crystal, space group, system, theory, remark, largest atomic spin magnetic moment [Bohr magnetons]
Rb₅Co₂O₄, "P1̄, No. 2", -, DFT (LDA), -, 2.185
KUF₆(112̄0) surface, "R3̄, No. 148", 7.7 Å film, EV93, -, 1.073
MnSe₂O₅, "C2/c, No. 15", -, DFT-r2SCAN, -, 4.387
delafossite copper(I) gallium oxide, -, "Nb substituting for Ga, 25% Nb", HISS, "doubtful: differences from other cells or methods may come from unequal k-meshes, smearings or other settings", 1.052
Fe2Pd8Ag, C2/m, "(100) surface, 6.6 Å film", HSE12, doubtful: the result may have an error that comes from the set-up or the analysis, 3.878
Na₅LaW₄O₁₆, "I4₁/a, No. 88", "Mg substituting for Na (6-fold site), 1 in 10", DFT-PBEsol, doubtful: two programs disagree under PBEsol, 0.297
Co₅Pt₆Cu, -, "film with its surfaces parallel to the (010) planes, about 11 Å thick ({110} on the underlying tetragonal axes), with Ni for the outermost Co", HISS, "doubtful: the cells may be in different spin or electronic states, so their differences needn't come from the stated change", 2.509
GdTlSe2, R-3m, -, DFT-r2SCAN, -, 6.772